WPd₅Pt₆ (space group Immm) by r²SCAN -> states at the Fermi level 1.06 per eV per atom
CaPt4In6 (space group I-42m) by r²SCAN -> states at the Fermi level 0.45 per eV per atom
Hf₃Ni₂Ru (space group P4/mmm) by r²SCAN -> states at the Fermi level 0.64 per eV per atom
Yb₄MgPd (space group F4̄3m) by r²SCAN -> states at the Fermi level 1.07 per eV per atom
Pd₃Pt₃Ag₂ (space group C2/m) by r²SCAN -> states at the Fermi level 1.19 per eV per atom
Ca2MnNi2 (space group C2/m) by r²SCAN -> states at the Fermi level 0.48 per eV per atom
Hf3Zr3In2 (space group Pmmm) by r²SCAN -> states at the Fermi level 0.72 per eV per atom
HfTi₂Ni₂Pd₂As₄ (space group Pm) by r²SCAN -> states at the Fermi level 0.13 per eV per atom
La₂Ni₄RhSi₃ (space group P4̄m2) by r²SCAN -> states at the Fermi level 0.81 per eV per atom
Sr₃Cu₄Ga₂ (space group C2/m) by r²SCAN -> states at the Fermi level 0.45 per eV per atom
V₂W₅Mo (space group Pbam) by r²SCAN -> states at the Fermi level 0.38 per eV per atom
In₈SbAs₇ (space group F4̄3m) by r²SCAN+rVV10 -> states at the Fermi level 0.002 per eV per atom